DFT results

## Cs1 H1 O1 (No. 36), -1.5% (001) biaxial strain
DFT (PBEsol) results
static dielectric constant: 12.2

## Cd1 Cu1 Si1 (No. 216)
SCAN+rVV10 results
theoretical Eg: 0.00 eV

## AgGa4AlSe8 (P-42m)
hybrid DFT (HSE06) results
volume: 25.3 Å³ per atom

## Cu2 In1 (No. 63), +0.5% (001) biaxial strain
hybrid DFT (HSE06) results
electronic DOS in a window of about ±0.2 eV centered on the Fermi energy: 0.229 states/eV per atom
E_strain: 0.246 meV per atom
mean in-plane stress (negative in compression): 0.425 GPa